Formula  Symmetry  Theory  Electrons per atom (filled shells, Ni 3d)  Band centre from the Fermi level (filled shells, Ni 3d) [eV]  Electrons per atom (filled shells, Pt 5d)  Band centre from the Fermi level (filled shells, Pt 5d) [eV]  Electrons per atom (filled shells, Cu 3d)  Band centre from the Fermi level (filled shells, Cu 3d) [eV]
tetragonal Ni2PtCu  I-4m2, No. 119  r2SCAN meta-GGA  8.8  -2.02  9.1  -3.75  9.7  -2.81